Calculated properties

SnGe (P2/c) by LDA+SOC => density of states within about 0.2 eV of the Fermi level 0.413 states/eV per atom, mean Fermi velocity 10.60 10⁵ m/s
Pd₂GeSi (Pmc2₁), +2% strain along [001], no Poisson relaxation by PBEsol (remark: doubtful) => density of states within about 0.2 eV of the Fermi level 0.251 states/eV per atom
cubic TaC, at 3 GPa by revTPSS => density of states within about 0.2 eV of the Fermi level 0.307 states/eV per atom, mean Fermi velocity 9.761 10⁵ m/s
silver indium germanide Ag₂InGe (Fm3̄m), lattice parameters set to Ni₂InGe values by PBE => density of states within about 0.2 eV of the Fermi level 0.467 states/eV per atom, mean Fermi velocity 8.363 10⁵ m/s
lanthanum scandium aluminum nitride LaScAl₂N₄ (R3̄m) by revPBE (remark: doubtful) => density of states within about 0.2 eV of the Fermi level 0.085 states/eV per atom
RuNiAl₂ intermetallic (P4/mmm), +1.6% strain along [001], no Poisson relaxation by PW91 => density of states within about 0.2 eV of the Fermi level 0.372 states/eV per atom, mean Fermi velocity 5.122 10⁵ m/s, energy relative to the unstrained cell 3.292 meV/atom, uniaxial stress, positive in tension 4.754 GPa
HgZnOSe (P3m1) by PBE => density of states within about 0.2 eV of the Fermi level 0.313 states/eV per atom, mean Fermi velocity 2.826 10⁵ m/s
copper zinc sulfide CuZnS₂ (P3m1), +3% equibiaxial strain in (0001) by PBE => density of states within about 0.2 eV of the Fermi level 0.572 states/eV per atom, mean Fermi velocity 3.298 10⁵ m/s, energy relative to the unstrained cell 14.04 meV/atom, mean in-plane stress, positive in tension 3.828 GPa
AuTlAsCl (P3m1) by rev-vdW-DF2 => density of states within about 0.2 eV of the Fermi level 0.556 states/eV per atom, mean Fermi velocity 3.054 10⁵ m/s
KLaTiNbO₆ (F4̄3m), +1.6% [111] uniaxial strain by PBE => density of states within about 0.2 eV of the Fermi level 0.201 states/eV per atom
WTiSe2Te2 (P-6m2) by PBE => density of states within about 0.2 eV of the Fermi level 0.460 states/eV per atom
LiAg₃ intermetallic (I4/mmm), +0.5% equibiaxial strain in (001) by PBEsol => density of states within about 0.2 eV of the Fermi level 0.290 states/eV per atom, mean Fermi velocity 10.81 10⁵ m/s, energy relative to the unstrained cell 0.210 meV/atom, mean in-plane stress, positive in tension 0.426 GPa